At the r2SCAN meta-GGA level, Al7Cu2Rh (P4/mnc, #128) shows a ratio of the second-greatest to the greatest of the three principal plasma energies of 1, a share of sunlight that a flat surface absorbs of 36 %, a transmittance of daylight through a film 10 nm thick of 12 %, a plasmonic quality −ε1/ε2 at 532 nm of 0.103, a reflectance at 532 nm of 63 % and a contrast of the reflectance between polarisations at 532 nm of 8 points.
According to r2SCAN meta-GGA, Pt2Si (I4/mmm, #139) has a ratio of the second-greatest to the greatest of the three principal plasma energies of 0.66, a share of sunlight that a flat surface absorbs of 33 %, a transmittance of daylight through a film 200 nm thick of 0.00 %, a plasmonic quality −ε1/ε2 at 555 nm of 0.36, a reflectance at 555 nm of 61 % and a contrast of the reflectance between polarisations at 555 nm of 16 points.
According to r2SCAN+rVV10, SnIn2CdAs4 (I-42m, #121) (remark: only rough, in a semimetal) has a ratio of the second-greatest to the greatest of the three principal plasma energies of 0.89.
According to r2SCAN meta-GGA, Ca2Ni7P4 (Pmn21) has a ratio of the second-greatest to the greatest of the three principal plasma energies of 0.61, a share of sunlight that a flat surface absorbs of 45 %, a transmittance of daylight through a film 10 nm thick of 34 %, a plasmonic quality −ε1/ε2 at 633 nm of 0.19, a reflectance at 633 nm of 55 % and a contrast of the reflectance between polarisations at 633 nm of 7 points.
At the r2SCAN+rVV10 level, SnBa4Sb (I4mm, #107) shows a ratio of the second-greatest to the greatest of the three principal plasma energies of 1, a share of sunlight that a flat surface absorbs of 63 %, a transmittance of daylight through a film 200 nm thick of 0.00 %, a plasmonic quality −ε1/ε2 at 555 nm of 0.00, a reflectance at 555 nm of 33 % and a contrast of the reflectance between polarisations at 555 nm of 10 points.
At the r2SCAN meta-GGA level, Al3Ba3Si2 (Cmcm, #63) shows a ratio of the second-greatest to the greatest of the three principal plasma energies of 0.47, a share of sunlight that a flat surface absorbs of 55 %, a transmittance of daylight through a film 10 nm thick of 33 %, a plasmonic quality −ε1/ε2 at 800 nm of 0.00, a reflectance at 800 nm of 42 % and a contrast of the reflectance between polarisations at 800 nm of 14 points.
According to r2SCAN meta-GGA, FeNi8 (I4/mmm) has a ratio of the second-greatest to the greatest of the three principal plasma energies of 1, a share of sunlight that a flat surface absorbs of 29 %, a transmittance of daylight through a film 200 nm thick of 0.00 %, a plasmonic quality −ε1/ε2 at 555 nm of 0.56, a reflectance at 555 nm of 68 % and a contrast of the reflectance between polarisations at 555 nm of 0 points.
According to r2SCAN meta-GGA, Zr6In2N (Fm-3m) has a ratio of the second-greatest to the greatest of the three principal plasma energies of 1, a share of sunlight that a flat surface absorbs of 45 %, a transmittance of daylight through a film 200 nm thick of 0.00 %, a plasmonic quality −ε1/ε2 at 555 nm of 0.00, a reflectance at 555 nm of 48 % and a contrast of the reflectance between polarisations at 555 nm of 0 points.